compound & symmetry & case & theory & remark & result \\
\hline
rhombohedral Ag$_3$Rb$_2$CsAs$_2$ & No. 166 & - & LAK & - & hole mass (harmonic mean over directions) 0.857 m_e \\
Ruddlesden-Popper SnBa$_2$O$_4$ & No. 139 & at a pressure of 3 GPa & mBJ & - & calculated smallest direct gap 4.597 eV \\
orthorhombic FeErC$_2$ & No. 38 & - & HSE03 & doubtful & volume 12.3 Å³/atom \\
YNi2B2 & Fddd & +1% uniaxial strain along [001] & PBEsol & - & volume 12.0 Å³/atom \\
cubic Ru$_3$HfC & No. 221 & -1.6% (110) biaxial strain & PBEsol & - & density of states within about 0.2 eV of the Fermi level 0.273 states/eV per atom; energy relative to the unstrained cell 12.84 meV/atom; mean in-plane stress, positive in tension -9.830 GPa \\
monoclinic C$_3$H$_9$ClSi & No. 11 & - & HSE06+D3 & - & calculated band gap 7.24 eV \\
monoclinic Ti$_4$VNbSi$_2$C$_8$ & No. 6 & - & PBEsol & - & density of states within about 0.4 eV of the Fermi level 0.364 states/eV per atom \\
rock-salt CoO & No. 225 & +1.6% (110) biaxial strain & LDA & not the ground state & calculated band gap 0.00 eV \\
hexagonal GaHgLa & No. 194 & - & HSE06 & - & density of states within about 0.2 eV of the Fermi level 0.487 states/eV per atom \\
trigonal Sc$_4$Ga$_3$BN$_8$ & No. 156 & - & PET-OMat-S (machine-learned potential) & - & lowest optical phonon at the zone centre (negative if imaginary) -270.6 cm⁻¹ \\
tetragonal FeTiN & No. 129 & - & PBEsol & - & bulk modulus 212 GPa \\
orthorhombic CuPd$_2$Zr$_3$ & No. 65 & - & EAM (force field) & doubtful: it relaxed to a cell whose proportions differ from the given one's by over 8%; without LO-TO splitting & top optical phonon 216 cm-1 \\
trigonal W$_3$NbS$_3$Se$_5$ & No. 156 & - & PBEsol+DMFT & - & largest lasting moment of a d shell in the paramagnet 0.223 μB; largest instantaneous moment of a d shell 1.692 μB; mass enhancement of the quasiparticles 1.111 \\
tetragonal Ga$_3$AuCa & No. 107 & - & r²SCAN & - & elastic constant C33 121.3 GPa; elastic constant C44 28.20 GPa; Poisson's ratio (Hill average) 0.331; longitudinal speed of sound in a polycrystal 3.818 km/s; transverse speed of sound in a polycrystal 1.921 km/s; elastic Debye temperature 236.8 K \\
Zn2Hg3SSe4 & R3m & - & MACE-MPA-0 (machine-learned potential) & without LO-TO splitting & top optical phonon 254 cm-1 \\
PbH3BrClF & Pnma & - & r²SCAN+D3(BJ) & - & volume 21.0 Å³/atom \\